| Compound | Space group | System | Theory | Calculated minimum direct band gap [eV] | measured |
|---|---|---|---|---|---|
| orthorhombic MgCdTe2 | Pmn21 | (100) surface plane, 11.4 Å thick film | HISS | 3.144 | - |
| YInSe3 | R3m | sheet, 1 layer | rev-vdW-DF2 | 0.371 | - |
| Rb2Pd3S4 | Fddd | (010) surface, 5.4 Å film | HSE03 | 0.524 | - |
| Pb3Sn2S3Se2 | I4mm | (110) surface, 11.8 Å film | HSE06 | 1.691 | - |
| Li2SnO3 | Cmc21 | - | LDA | 2.057 | - |
| B2 KF | - | (110) surface plane, 11.2 Å thick film | LAK | 5.474 | bulk KF (Fm-3m): band gap 11.0 eV |
| tetragonal Ba4SbTe2Cl | I4/mmm | - | LDA | 0.558 | - |
| Cu2SnBr6 | R-3 | sheet, 4 layers | HSE06+D3 | 1.642 | - |